{"compound": "tetragonal EuFrSb", "space_group": "P4/nmm, no. 129", "method": "r2SCAN+rVV10", "electron eff. mass (ab plane) [m_e]": 1.2, "electron effective mass along c [m_e]": 0.98}
{"compound": "monoclinic PdCsP₂O₇", "space_group": "C2, no. 5", "method": "DFT (r2SCAN)", "electron effective mass along b [m_e]": 3.4, "electron effective mass along a [m_e]": 4.4}
{"compound": "monoclinic C₃H₇ClOSn", "space_group": "P2₁/c, no. 14", "method": "r2SCAN+rVV10", "electron effective mass along c [m_e]": 0.84, "electron effective mass along b [m_e]": 1.2}
{"compound": "tetragonal Eu₂RbBr₅", "space_group": "I4/mcm, no. 140", "method": "r2SCAN+rVV10", "electron eff. mass (ab plane) [m_e]": 0.68, "electron effective mass along c [m_e]": 6.8}
{"compound": "monoclinic FeCl₂", "space_group": "C2/m, no. 12", "method": "r2SCAN+U+rVV10", "electron effective mass along b [m_e]": 0.84, "electron effective mass along a [m_e]": 5.9}
{"compound": "monoclinic UBiBa₂S₆", "space_group": "C2/m, no. 12", "method": "r2SCAN+rVV10", "electron effective mass along b [m_e]": 1.3, "electron effective mass along a [m_e]": 1.6, "effective electron mass along c* [m_e]": 26}
{"compound": "monoclinic C₈H₈CuN₆O₄", "space_group": "P2₁/c, no. 14", "method": "r2SCAN+rVV10", "electron effective mass along c [m_e]": 1.6, "electron effective mass along b [m_e]": 1.7}
{"compound": "monoclinic Lu₂Te₄O₁₁", "space_group": "C2/c, no. 15", "method": "DFT (r2SCAN)", "electron effective mass along b [m_e]": 2.0, "electron effective mass in a direction tilted 2 degrees from the c axis [m_e]": 2.1, "electron effective mass at 2° from the normal to the bc plane [m_e]": 3.8}
{"compound": "hexagonal Gd₂O₂Se", "space_group": "P6₃/mmc, no. 194", "method": "DFT (r2SCAN)", "electron eff. mass (ab plane) [m_e]": 0.87, "electron effective mass along c [m_e]": 0.93}
{"compound": "MgPdPt2O6", "space_group": "Cmmm", "method": "DFT (r2SCAN)", "electron effective mass along c [m_e]": 1.6, "electron effective mass along a [m_e]": 3.2, "electron effective mass along b [m_e]": 3.3}
{"compound": "triclinic LiCrVP₄O₁₄", "space_group": "P1, no. 1", "method": "r2SCAN+U", "electron effective mass along a [m_e]": 1.6}
{"compound": "NaCuMgS2", "space_group": "P2/c", "method": "DFT (r2SCAN)", "electron effective mass along b [m_e]": 0.59, "electron effective mass at 3° from the normal to the bc plane [m_e]": 0.60, "electron effective mass in a direction tilted 3 degrees from the c axis [m_e]": 0.64}
{"compound": "tetragonal CdMgGeCl₆", "space_group": "P4₂nm, no. 102", "method": "r2SCAN+rVV10", "electron eff. mass (ab plane) [m_e]": 0.69, "electron effective mass along c [m_e]": 25}
{"compound": "rhombohedral DyCe₃K₄S₈", "space_group": "R3̄m, no. 166", "method": "r2SCAN+rVV10", "electron eff. mass (ab plane) [m_e]": 1.1, "electron effective mass along c [m_e]": 1.1}
{"compound": "trigonal PtSrSeO₆", "space_group": "P312, no. 149", "method": "DFT (r2SCAN)", "electron eff. mass (ab plane) [m_e]": 1.5, "electron effective mass along c [m_e]": 9.7}
{"compound": "Ag5(BF4)F4", "space_group": "I-4", "method": "DFT (r2SCAN)", "electron eff. mass (ab plane) [m_e]": 0.56, "electron effective mass along c [m_e]": 0.47}
{"compound": "triclinic C₁₁H₁₁Cl₄N₃OPd", "space_group": "P1̄, no. 2", "method": "r2SCAN+rVV10", "electron mass 11° off the [011] direction [m_e]": 3.1, "electron mass 22° off the [110] direction [m_e]": 4.7, "electron mass 21° off the [11̄1] direction [m_e]": 18}
{"compound": "orthorhombic SiH₂ClF", "space_group": "Cmc2₁, no. 36", "method": "r2SCAN+rVV10", "electron effective mass along b [m_e]": 0.56, "electron effective mass along c [m_e]": 0.61, "electron effective mass along a [m_e]": 0.89}
{"compound": "monoclinic Nb₃TaSe₈", "space_group": "Pm, no. 6", "method": "r2SCAN+rVV10", "electron effective mass along b [m_e]": 1.7, "electron effective mass along a [m_e]": 2.8, "effective electron mass along c* [m_e]": 36}
{"compound": "K2ZnCr2O8·2H2O", "space_group": "C2/c", "method": "DFT (r2SCAN)", "electron effective mass along b [m_e]": 2.8, "effective electron mass m*e (∥ [101]) [m_e]": 8.9}
{"compound": "orthorhombic La₄O₄Se₃", "space_group": "Amm2, no. 38", "method": "DFT (r2SCAN)", "electron effective mass along a [m_e]": 0.11, "electron effective mass along b [m_e]": 2.2, "electron effective mass along c [m_e]": 3.1}
{"compound": "triclinic Nb₂Cu₃O₈", "space_group": "P1̄, no. 2", "method": "DFT (r2SCAN)", "electron effective mass at 28° from the normal to the bc plane [m_e]": 3.5, "electron effective mass in a direction tilted 32 degrees from the c axis [m_e]": 10, "effective electron mass along a direction 44° from [010] [m_e]": 47}
{"compound": "orthorhombic AgNaK₂Se₂", "space_group": "Ibam, no. 72", "method": "r2SCAN+rVV10", "electron effective mass along c [m_e]": 0.24, "electron effective mass along b [m_e]": 0.24, "electron effective mass along a [m_e]": 0.25}
{"compound": "triclinic Fe₃P₄O₁₄", "space_group": "P1, no. 1", "method": "r2SCAN+U", "effective electron mass at 11° to the a direction [m_e]": 36}
{"compound": "monoclinic Th(C₂O₄)₂·2H₂O", "space_group": "C2/c, no. 15", "method": "r2SCAN+rVV10", "electron effective mass in a direction tilted 8 degrees from the c axis [m_e]": 7.4, "electron effective mass along b [m_e]": 11}
{"compound": "CaGdON", "space_group": "P4/mmm", "method": "DFT (r2SCAN)", "electron eff. mass (ab plane) [m_e]": 0.070, "electron effective mass along c [m_e]": 2.1}
{"compound": "tetragonal GeO₂", "space_group": "I4₁/amd, no. 141", "method": "DFT (r2SCAN)", "electron eff. mass (ab plane) [m_e]": 0.29, "electron effective mass along c [m_e]": 0.32}
{"compound": "tetragonal Ni₃K₄F₁₀", "space_group": "I4/mmm, no. 139", "method": "r2SCAN+U", "electron eff. mass (ab plane) [m_e]": 2.8}
{"compound": "triclinic ScPSe₃S", "space_group": "P1̄, no. 2", "method": "r2SCAN+rVV10", "electron mass 12° off the [110] direction [m_e]": 0.61, "electron mass 11° off the [11̄0] direction [m_e]": 0.68, "conduction-band effective mass at 13° from the normal to the (001) plane [m_e]": 6.8}
{"compound": "orthorhombic SeO₂", "space_group": "P2₁2₁2₁, no. 19", "method": "r2SCAN+rVV10", "electron effective mass along a [m_e]": 1.1, "electron effective mass along c [m_e]": 2.3, "electron effective mass along b [m_e]": 3.2}
{"compound": "orthorhombic RuCaO₄", "space_group": "Pbcn, no. 60", "method": "DFT (r2SCAN)", "electron effective mass along c [m_e]": 5.9, "electron effective mass along a [m_e]": 7.3, "electron effective mass along b [m_e]": 13}
{"compound": "hexagonal BaP", "space_group": "P6̄2m, no. 189", "method": "r2SCAN+rVV10", "electron eff. mass (ab plane) [m_e]": 0.87, "electron effective mass along c [m_e]": 0.20}